r2SCAN+rVV10 run on bare (0001) surface of α-Al2O3, F atom (bonded to B, and to Al of the surface) of intact adsorbed BF3, adsorbate coverage of 0.73 per nm² (remark: partly dissociated, with a bond stretched by over 18%) finished: fluorine–boron bond length = 1.63 Å, bond length between adsorbate F and surface Al = 1.76 Å, vertical distance above the highest heavy atom of the adsorbate-free surface = 2.1 Å
r2SCAN+rVV10 run on bare amorphous InGaZnO4 substrate, F atom (bonded to B, and to Zn of the surface) of intact adsorbed BF3, adsorbate coverage of 0.86 per nm² (remark: one small patch, and a learned potential made the glass) finished: fluorine–boron bond length = 1.54 Å, bond length between adsorbate F and surface Zn = 2.02 Å, vertical distance above the highest heavy atom of the adsorbate-free surface = 0.0 Å
r2SCAN+rVV10 run on Mo(110), with half a layer of O in threefold hollows (2×1), F atom (bonded to B; one of 2 alike) of intact adsorbed BF3, coverage 0.89 per nm² finished: fluorine–boron bond length = 1.34 Å, vertical distance above the highest heavy atom of the adsorbate-free surface = 2.3 Å